The (001) surface of rutile SnO2 (space group P42/mnm) (6.4 Å film) was studied in r2SCAN, where its electron affinity χ equals 5.8 eV. Measurements on SnO2 (P42/mnm) find an electron affinity of 4.8 eV.
Within HSE06@PBE, a (11-20)-oriented surface of trigonal ordered Ga0.5Al0.5N (space group #156) (9.4 Å thick) is found to have an electron affinity χ of 3.1 eV.
Within HSE06, an isolated sheet of molybdenum diselenide is found to have an electron affinity χ of 3.8 eV.
A (010)-oriented surface of monoclinic ordered In0.5Ga0.25Al0.25P (space group #8) (10.0 Å thick) was studied in PBE, where its electron affinity χ equals 3.8 eV.
An isolated sheet of Sn2Ge2H (Cl substituted for the outermost H atoms) was studied in r²SCAN+rVV10, where its electron affinity χ equals 6.2 eV.
A (11-20)-oriented surface of hexagonal perovskite cesium magnesium chloride (14.9 Å thick) was studied in PBEsol, where its electron affinity χ equals 1.6 eV.
Within HSE06@PBE, a (100)-oriented surface of orthorhombic ordered Cs0.5Rb0.5O (space group #44) (8.4 Å thick) is found to have an electron affinity χ of 0.8 eV.
The (010) surface of MgLa2TiO6 (space group P21/c) (5.6 Å film) was studied in LDA, where its electron affinity χ equals 2.3 eV.
Within PBEsol, a (11-20)-oriented surface of wurtzite gallium arsenide (space group #186) (12.0 Å thick) is found to have an electron affinity χ of 3.9 eV. Experiment gives GaAs (cubic, F-43m) an electron affinity of 4.07 eV.
Within PBE+D3(BJ), a sheet of Sc2SeTe2 (space group R3m) (1 layer) (remark: doubtful) is found to have an electron affinity χ of 4.6 eV.
Within HSE06, a (11-20)-oriented surface of rhombohedral ordered Mg0.5Zn0.5O (space group #160) (8.1 Å thick) is found to have an electron affinity χ of 3.0 eV.
A (110)-oriented surface of aluminum antimonide (8.7 Å thick) was studied in RPBE, where its electron affinity χ equals 4.1 eV. Measurements on the (110) surface of AlSb (F-43m) find an electron affinity of 3.65 eV (single crystal, (110) face, photoelectric threshold minus gap).
Within r²SCAN+rVV10, an isolated sheet of SnGeH is found to have an electron affinity χ of 4.7 eV.
Within RPBE, the (100) surface of Zn6TeS2Se3 (space group C2) (11.9 Å film) is found to have an electron affinity χ of 3.6 eV.
A (100)-oriented surface of t-hafnium oxide (10.8 Å thick) was studied in LDA (remark: doubtful: the cells may differ in a second way, such as a distortion that only some of them made, so their differences needn't come from the stated change), where its electron affinity χ equals 2.3 eV. As measured, HfO2 (phase not stated) has an electron affinity of 2.7 eV.
Within optB88-vdW, a (001)-oriented surface of tetragonal ordered Sc0.5In0.5N (space group #141) (9.1 Å thick) is found to have an electron affinity χ of 3.9 eV.